Calculated properties

Calculations on Sn₅C₂Ge₃ in R3m (under 4 GPa) with MACE-MPA-0 (machine-learned potential) yield a volume per atom of 22.4 Å³ per atom.
With AM05+SOC, we obtain for Fe₂CuAgO₄ in P-6m2 a calculated bandgap of 0.00 eV.